Within r²SCAN, the neutral boron vacancy (V(B)) in tetragonal NiCo₈B₂Si₄ (space group I4̄2m, tetragonal) (30 atoms/cell) is found to have a mean radial displacement of the defect's first coordination shell (positive outward) of -0.002 angstrom and a largest host-atom relaxation distance of 0.032 angstrom.
Within GFN1-xTB (tight binding), a neutral Si vacancy (site 3 of 5) in Ge5Si7 (space group P2) (48-atom cell) is found to have a calculated E_gap (HOMO-LUMO) of 0.000 eV.
Within GGA-PBEsol, the (010) facet of monoclinic Cu₃Ni₂Pt (space group Cm, monoclinic) (3.9 Å thick film) is found to have a density of electronic states g(E) within roughly 0.2 eV on either side of the Fermi level of 0.975 states/eV per atom and a largest local magnetic moment (spin contribution) of 0.740 μ_B.
δ-Al₃Ni₂ (space group P3̄m1, trigonal) was studied in HSE, where its density of electronic states g(E) within roughly 0.4 eV on either side of the Fermi level equals 0.211 states/eV per atom.
Within r²SCAN, the (101) surface of Hf4IrAs (space group P4/mcc) (8.4 Å film) (remark: doubtful: the differences between the cells may be largely numerical noise or rounding) is found to have a WF of 3.78 eV.
Within HSE, the (100) surface of CaLa2Ni2 (space group Cmmm) (8.3 Å film) is found to have a WF of 2.30 eV.
Within HSE, the (100) surface of Pb2HfRuO6 (space group I4/m) (11.3 Å film) is found to have a largest local magnetic moment (spin contribution) of 1.313 μ_B.
monoclinic Zr₃Hf₅N₈ (space group P2/m, monoclinic) was studied in r²SCAN, where its lattice parameter a equals 5.574 angstrom, its length of lattice vector b equals 3.206 angstrom, its c equals 10.65 angstrom and its angle between the a and c axes of the conventional cell equals 100.2 degrees.
Within GGA-PBEsol, a hafnium-for-scandium substitution (Hf(Sc)) (site 2 of 3) in tetragonal Zn₄Sc₃La (space group P4/mmm, tetragonal) (1-in-12 replacement) is found to have a density of electronic states g(E) within roughly 0.4 eV on either side of the Fermi level of 0.923 states/eV per atom.
Within r²SCAN+rVV10, a titanium-for-gallium substitution (Ti(Ga)) in hexagonal GaVO₃ (space group P6₃/mmc, hexagonal) (1-in-8 replacement) is found to have a calculated maximum bandgap in the neighbourhood of the Fermi energy of 0.321 eV and a calculated E_gap (HOMO-LUMO) of 0.000 eV.
Within HSE12, Ga8As3Sb5 (space group P1) is found to have a density of electronic states g(E) within roughly 0.4 eV on either side of the Fermi level of 0.015 states/eV per atom.
The (100) facet of orthorhombic TaYN₂O (space group Pnma, orthorhombic) (11.4 Å thick film) was studied in HSE, where its electron affinity (EA) equals 2.91 eV.
Te substituting for S in Zr2S (space group P-3m1) (1 in 9) was studied in r²SCAN+SOC (remark: doubtful: it includes the strain energy of another functional's geometry), where its substitution energy E_sub equals 3.19 eV.
Within LDA, a boron-for-sulfur substitution (B(S)) (site 3 of 3) in monoclinic Sc₆GeS₅ (space group C2/m, monoclinic) (1-in-20 replacement) is found to have a density of electronic states g(E) within roughly 0.4 eV on either side of the Fermi level of 0.410 states/eV per atom.
The (100) surface of Y2Sb (space group I4/mmm) (4.4 Å film) was studied in SevenNet-0 (machine-learned potential), where its E_surf equals 0.67 J/m².
Within optPBE-vdW, the (110) surface of Pd8Zn2Sb (space group C2/m) (3.9 Å film) is found to have a WF of 4.94 eV.